Mn_Ga-Be_Ga in GaN (charge +1, spin 1, about Cs symmetry, nucleus: Ga with 4 N at 1.93 to 2.03 Å, 3.22 Å from the atom with the most spin, mean of 2 alike) was studied in r2SCAN on HSE06 geometries, where its CQ(⁶⁹Ga) equals 21.9 MHz and its local spin population from Voronoi analysis equals 0.007 electrons.